First-principles data

Compound; Symmetry; Theory; Result
TlLi2I2Br; P-4m2, No. 115; r2SCAN+rVV10; "electrons per atom (filled shells, Tl 6s) 2.0; band centre from the valence band top (filled shells, Tl 6s) -3.92 eV; electrons per atom (filled shells, Tl 6p) 0.9; electrons per atom (filled shells, I 5p) 5.5; band centre from the valence band top (filled shells, I 5p) -1.17 eV; electrons per atom (filled shells, Br 4p) 5.7"
V4CoAuC2 (vanadium cobalt gold carbide); P-6m2, No. 187; r2SCAN; "electrons per atom (filled shells, V 3d) 3.9; band centre from the Fermi level (filled shells, V 3d) -2.57 eV; electrons per atom (filled shells, Co 3d) 7.7; band centre from the Fermi level (filled shells, Co 3d) -2.41 eV; electrons per atom (filled shells, Au 5d) 9.6; band centre from the Fermi level (filled shells, Au 5d) -5.09 eV"